r²SCAN predicts that Sr at the Hf position neighboring a vacant O site in ferroelectric orthorhombic HfO$_2$ (global-minimum configuration found for each charge state) (remark: not checked against measurements) has a transition level above valence band (-1/-2) of 4.14 eV, a pressure coefficient of the transition level's height above the valence band (-1/-2) of 10 meV/GPa and a pressure coefficient of the transition level's depth below the conduction band (-1/-2) of 1 meV/GPa.

rev-vdW-DF2 gives the band of the Al-O stretch of OH bonded to Al (mixed with the bend of OH bonded to Al; the 2nd highest in wavenumber of 3 such; one mode per cell) on amorphous Al2O3 with 7.2 OH per nm² (1.1 nm² cell) (remark: such values missed their lab check in r2SCAN+rVV10; one small patch, and a learned potential made the glass) a harmonic wavenumber of 769 cm-1.

r2SCAN+rVV10 predicts that the reaction O-H* + SiH2(NMe2)2 → O-SiH2(NMe2)* + HNMe2 (first ligand exchange) on hydroxylated α-cristobalite SiO$_2$(101) (single silanols, 4.9 OH/nm²) (1.63 nm² surface cell) (remark: other bonds change too; the saddle may be that of another motion) has a zero-point correction to the activation barrier (from an intermediate) of -0.09 eV and a zero-point correction to the transition-state energy (relative to the separated reactants) of 0.10 eV.